{"compound": "Sr2PtHfO6", "space_group": "P21/c", "method": "r2SCAN", "mass per unit volume [g/cm^3]": 8.27, "energy above the lowest-energy combination of other phases [meV per atom]": -16, "atomisation energy per atom [eV atom⁻¹]": 5.97}
{"compound": "As2Cs2MnO6", "space_group": "P21, #4", "method": "r2SCAN+U", "mass per unit volume [g/cm^3]": 4.08}